Computed values

With G0W0@ωB97X-D3(BJ)//ωB97X-D3(BJ), we obtain for gaseous SiH2F(NsBu2) (name: (di-sec-butylamino)fluorosilane) (remark: not checked against measurements) a binding energy of occupied level 22, counted from the highest, with levels of like energy grouped of 20.8 eV, a binding energy of occupied level 23, counted from the highest, with levels of like energy grouped of 21.2 eV, a binding energy of occupied level 24, counted from the highest, with levels of like energy grouped of 23.3 eV, a binding energy of occupied level 25, counted from the highest, with levels of like energy grouped of 24.3 eV, a binding energy of occupied level 26, counted from the highest, with levels of like energy grouped of 25.4 eV and a binding energy of occupied level 27, counted from the highest, with levels of like energy grouped of 28.0 eV.